GeSi5C2 in P3m1, no. 156 was studied in mBEEF, where its density of states within about 0.2 eV of the Fermi energy equals 0.158 states/eV per atom. the (110) AgZnTe2 surface in I-42d, no. 122 (4.4 Å film) was studied in PBEsol+D3, where its density of states within about 0.2 eV of the Fermi energy equals 1.085 states/eV per atom. Within r2SCAN, the (110) NbCo4Al5 surface in P4/mmm, no. 123 (8.0 Å film) is found to have a density of states within about 0.2 eV of the Fermi energy of 0.653 states/eV per atom. Within r2SCAN, the (010) Ba3LaO4 surface in C2/m, no. 12 (7.5 Å film) is found to have a density of states within about 0.2 eV of the Fermi energy of 0.361 states/eV per atom. Within v2-sregTM, the (110) Sr2Sn2Bi surface in Cmmm, no. 65 (13.1 Å film) is found to have a density of states within about 0.2 eV of the Fermi energy of 0.419 states/eV per atom. Within r2SCAN, the (110) surface of TiPd4 in I4/m (8.7 Å film) is found to have a density of states within about 0.2 eV of the Fermi energy of 0.706 states/eV per atom. Within LDA, Ti2Ni3 in Cmcm, no. 63 is found to have a density of states within about 0.2 eV of the Fermi energy of 0.738 states/eV per atom. Within HSEsol, BaPdAg2In4 in R-3m, no. 166 (remark: doubtful) is found to have a density of states within about 0.2 eV of the Fermi energy of 0.335 states/eV per atom. Within r2SCAN, the (10-10) Zr3MnAl3Si2 surface in P-62m, no. 189 (22.7 Å film) is found to have a density of states within about 0.2 eV of the Fermi energy of 0.428 states/eV per atom. Within rev-vdW-DF2, a (0001)-cut slab of Sc4Co2Au (about 14 Å thick (on the ordered crystal's own axes), with Zr for the outermost Sc) is found to have a density of states within about 0.2 eV of the Fermi energy of 0.650 states/eV per atom. the (001) YZr5In6 surface in Immm, no. 71 (20.0 Å film) was studied in PBEsol, where its density of states within about 0.2 eV of the Fermi energy equals 0.839 states/eV per atom. Within PBEsol+SOC, HoAu2 in I4/mmm, no. 139 (remark: doubtful) is found to have a density of states within about 0.2 eV of the Fermi energy of 1.381 states/eV per atom.